[MS2] ordered FeCo₂Si₀.₇₅Ge₀.₂₅ (space group Pm3̄m, no. 221) (remark: doubtful: it includes the strain energy of another functional's geometry): formation energy referenced to the Fm3̄m phases of FeCo₂Ge and FeCo₂Si = 1.710 meV atom⁻¹